DFT results

When the reaction AlCpCl* → AlCl* + (Cp)* on Al-terminated Ni2Al3(10-11) is calculated with rev-vdW-DF2 (remark: this method missed its lab check; the saddle has no imaginary mode on a rigid slab), the activation barrier from the adsorbed reactant is 0.50 eV.
We ran optB88-vdW//rev-vdW-DF2 on the elementary step cyclo[C(CHCHO)CHCHCHCH]* → cyclo[C(CHCH)CHCHCHCH]* + O* on the Rh(100) surface (remark: the same calculation in rev-vdW-DF2 missed its lab check) and found that its activation barrier from the adsorbed reactant is 1.27 eV and its energy of the transition state relative to the gas-phase reactant is -3.43 eV.
When HCOOH* → CHOH* + O* on EtCp-precovered Ir(111) (1.9 EtCp/nm²) (in-plane cell area 1.61 nm²) is calculated with rev-vdW-DF2 (remark: this method missed its lab check on clean surfaces' barriers), the activation barrier from the adsorbed reactant is 0.80 eV and the reverse activation barrier from the separately adsorbed products is 0.61 eV.
When the dissociation step *AlH(CH₃)F → *AlHF + *CH₃ on the (110) facet of RuAl terminated by both Al and Ru is calculated with rev-vdW-DF2 (remark: this method missed its lab check; only an estimate, as no saddle converged), the activation barrier from the adsorbed reactant is 0.13 eV and the energy of the transition state relative to the gas-phase reactant is -2.65 eV.
We ran RPBE//rev-vdW-DF2 on the decomposition of adsorbed Mo((CH₃)₃CN)2Cl₂ into Mo(CH₃C(CH₂)(CH₃)N)((CH₃)₃CN)Cl₂* plus H* on molybdenum ((110) facet) preloaded with 11.4 O per square nanometre (in-plane cell area 1.75 nm²) (remark: the layer rearranges into a higher form than its reference, and a lower one may exist; it may split as it lands; the layer has a lower arrangement that the search missed; the barrier may be too high, as the path starts above the reactants' lowest state; the reactant is unbound in this method, so this means little) and found that its activation barrier from the adsorbed reactant is 1.88 eV.
We ran optB88-vdW//rev-vdW-DF2 on CH₃CH(C)NCHCNC(CH)CH₂(ads) → CH₃CH(C)NCHCNCCH₂(ads) + CH(ads) on Ni(111) (remark: the same calculation in rev-vdW-DF2 missed its lab check) and found that its activation barrier from the adsorbed reactant is 0.44 eV.
When the reaction Ru(EtCp)(dmpd)* → Ru(dmpd)* + (EtCp)* on Ru(10-15) precovered with 11.8 H per nm² (1.69 nm² cell, dmpd: 2,4-dimethylpentadienyl) is calculated with optB88-vdW//rev-vdW-DF2 (remark: the same calculation in rev-vdW-DF2 missed its lab check on clean surfaces' barriers; the barrier may be far too high, as the path may not begin at the reactant's lowest pose; DFT didn't follow the whole path), the activation barrier from the adsorbed reactant is 1.70 eV and the energy of the transition state relative to the gas-phase reactant is -1.07 eV.
We ran rev-vdW-DF2 on chlorine loss from adsorbed SiCl₂CH₂CHCH₂ (SiCl₂CH₂CHCH₂* → SiClCH₂CHCH₂* + Cl*) on the Ni/Si-terminated NiSi(010) slab with bulk axes b < a < c (remark: this method missed its lab check) and found that its activation barrier from the adsorbed reactant is 0.28 eV.
When the reaction Hf(CpH)Cl* → HfCl* + CpH* on Hf/N-terminated HfN(100) is calculated with r2SCAN+rVV10//rev-vdW-DF2 (remark: the same calculation in rev-vdW-DF2 missed its lab check; DFT didn't follow the whole path), the activation barrier from the adsorbed reactant is 1.52 eV.
When *CH₃CH(CH₃)N → *CH₃C(CH₃)N + *H on NiAl(100) (Al-terminated) is calculated with optB88-vdW//rev-vdW-DF2 (remark: the same calculation in rev-vdW-DF2 missed its lab check), the activation barrier from the adsorbed reactant is 0.20 eV.
We ran r2SCAN+rVV10//rev-vdW-DF2 on SiH₄* → SiH₃* + H* on Si-terminated Mo₃Si(110) with 8.9 Si/nm² preadsorbed (in-plane cell area 1.35 nm²) (remark: the same calculation in rev-vdW-DF2 missed its lab check on clean surfaces' barriers) and found that its activation barrier from the adsorbed reactant is 0.43 eV, its reverse activation barrier from the separately adsorbed products is 1.59 eV and its energy of the transition state relative to the gas-phase reactant is 0.16 eV.
When dissociation of adsorbed Ti(CH₃)Cl₂ into adsorbed TiCl₂ and CH₃ on Si/Ti-terminated C54-TiSi₂(131) (axis setting a < b < c) is calculated with rev-vdW-DF2 (remark: this method missed its lab check), the activation barrier from the adsorbed reactant is 0.29 eV.
When the reaction Al(N(CH3)2)I* → AlI* + N(CH3)2* on Al/Cu-terminated θ-CuAl2(101) is calculated with optB88-vdW//rev-vdW-DF2 (remark: the same calculation in rev-vdW-DF2 missed its lab check), the activation barrier from the adsorbed reactant is 0.69 eV.
We ran optB88-vdW//rev-vdW-DF2 on the reaction TaF₅* → TaF₄* + F* on Al-terminated Al₃Ta(110) precovered with 2.9 C₂H₅ per nm² (in-plane cell area 1.4 nm²) (remark: the same calculation in rev-vdW-DF2 missed its lab check on clean surfaces' barriers) and found that its activation barrier from the adsorbed reactant is 0.07 eV, its reverse activation barrier from the separately adsorbed products is 0.17 eV, its energy of the transition state relative to the gas-phase reactant is -2.20 eV and its energy of the transition state less that on the clean surface, both relative to the gas is 0.02 eV.
We ran RPBE//rev-vdW-DF2 on the reaction cyclo[C(CCH2)CCHCHCH]* → cyclo[CCCHCHCH]* + CH2C* on Co/Si-terminated CoSi2(110) (remark: the barrier may be too low, as DFT didn't follow the whole path) and found that its activation barrier from the adsorbed reactant is 1.78 eV.
When the reaction Co(acac)3* → Co(CH3C(O)CHC(CH2)O)(acac)2* + H* on Co/Si-terminated CoSi(100) precovered with 10.2 H per nm² (1.56 nm² cell, acac: acetylacetonate) is calculated with RPBE//rev-vdW-DF2 (remark: the reactant is unbound in this method, so this means little), the activation barrier from the adsorbed reactant is 3.48 eV.